DFT results

Compound & System & Theory & Remark & Fluorine-nitrogen distance in the transition-state geometry, for the bond that breaks [angstrom] & Lower bound on the imaginary frequency of the transition state [cm^-1] \\
\hline
bare Ru(0001) & etch step NF3(g) → F (on 2 Ru) + 2 F (each on 3 Ru) + N (on 1 Ru) (NF3 breaking its N-F bond), 1.01 nm² cell & r2SCAN+rVV10 & - & 1.50 & 173 \\
uncovered Re(0001) surface & etch step NF3(g) → F (on 1 Re) + NF2 (on 1 Re) (NF3 breaking its N-F bond), 1.05 nm² supercell & r2SCAN+rVV10 & - & 1.53 & 287 \\
uncovered Pd(111) surface & etch step NF3(g) → F (on 3 Pd) + NF2 (on 1 Pd) (NF3 breaking its N-F bond), 1.05 nm² supercell & r2SCAN+rVV10 & r2SCAN+rVV10's magnetism here may be an artefact & 1.62 & 293 \\
bare monoclinic HfO2(-111) & etch step NF3(g) → F (on 1 Hf) + NF2 (on 1 Hf) (NF3 breaking its N-F bond), 1.31 nm² cell & r2SCAN+rVV10 & - & 1.85 & 393 \\